Computed values

r²SCAN run on amorphous 5:1:3 indium-gallium-zinc oxide, metal atom (of those within 4 Å) whose 1s level changes most at interstitial H (charge +1) (remark: such values missed their lab check, which had only other elements; a learned potential made the glass; some sites aren't minima in HSE06; some sites include a lasting rearrangement of the glass) finished: mean absolute nuclear quadrupole coupling constant C_Q of indium-115 across 14 sites where that atom is indium = 222 MHz, min. absolute ¹¹⁵In QCC (C_Q, 14 In sites) = 78 MHz, ¹¹⁵In quadrupole coupling e²qQ/h (C_Q), largest magnitude among 14 sites occupied by In = 360 MHz, SD (1σ) of abs(C_Q) for ¹¹⁵In over 14 In sites = 78 MHz, unsigned ¹¹⁵In QCC (C_Q), avg. of the 9 sites with In–O CN of 5 = 263 MHz, unsigned ¹¹⁵In QCC (C_Q), avg. of the 5 sites with In–O CN of 6 = 150 MHz
PBEsol + non-self-consistent spin-orbit coupling on rescaled r2SCAN geometries run on tetragonal Ru2Al3 (I4/mmm, no. 139), freestanding (101) thin film (t = 0.66 nm), 11 atomic layers, symmetric Al termination, as-cut d12 = 0.58 Å to the subsurface Al layer finished: electronic density of states at the Fermi energy, N(EF) = 0.334 states/(eV atom)
r²SCAN run on hexagonal Ru (ruthenium) (P63/mmc, no. 194), pair of substitutional Ti and P atoms on the Ru sublattice, 96-site supercell, pair separation 3.75 Å, lattice-site separation 3.79 Å, 4 common host neighbors finished: shortest phosphorus-ruthenium distance = 2.61 angstrom, displacement of P from the ideal lattice site = 0.05 angstrom
r2SCAN+rVV10//rev-vdW-DF2 run on cyclic fragment cyclo[CCHCHCHCH] adsorbed at the Si/Ti-terminated (131) facet of C54-TiSi2, with a < b < c (remark: the same calculation in rev-vdW-DF2 missed its lab check) finished: formation energy (reference species: CH4(g), H2(g)) = 4.93 eV